First-principles data

Within r2SCAN ΔSCF on r2SCAN+rVV10 geometries, a surface Ru atom (bonded to 9 Ru, and to Al of the adsorbate; level with the adsorbate-free surface's top heavy atom) beside intact adsorbed AlMeCl2 on bare Ru(0001) surface (adsorption density 0.99 nm⁻²) (remark: its lab check passed, but had no case like this; at best metastable, as a reacted form is lower) is found to have a core-level Ru 3d5/2 binding energy (from the Fermi level, calibrated to one measured line) of 279.53 eV, a core-level Ru 3d5/2 binding-energy shift (relative to the substrate's own line) of -0.47 eV, an initial-state part of the Ru 3d5/2 shift (relative to the substrate's own line) of -0.44 eV and a final-state (screening) part of the Ru 3d5/2 shift (relative to the substrate's own line) of -0.03 eV.